First-principles data

Q: What does PET-MAD-S 1.6+D3(BJ) (machine-learned potential) give for the ordered Ba0.5Sr0.5Si2(110) surface (space group C222_1, no. 20) (20.0 Å film)?
A: The surface energy is 0.97 J m-2.

Q: What does r²SCAN give for a neutral missing O atom (site 1 of 4) in InScSi2O7 (space group C2, no. 5) (33-atom cell, from the pure elements)?
A: The formation enthalpy is 6.24 eV.

Q: What does PBE+D3(BJ) give for an ultrathin sheet of ordered SnS1.5Se0.5 (space group Cm, no. 8) (4 layers) (remark: doubtful: the cell may not be fully relaxed)?
A: The IP is 5.86 eV.

Task: estimate the PBEsol result for a neutral missing Al atom in AlBSb2 (space group R3m, no. 160) (28-atom cell, from the pure elements).
Answer: formation enthalpy 0.37 eV